Calculated properties

Calculations on antimony at the Σ17 (530)[001] symmetric tilt boundary of bcc Mo (one impurity atom per 0.87 nm²) with GGA-PBEsol (remark: the same calculation in r2SCAN missed its lab check) yield an energy change on moving the solute from a substitutional site in bulk Mo to the most stable segregation site of -0.89 eV.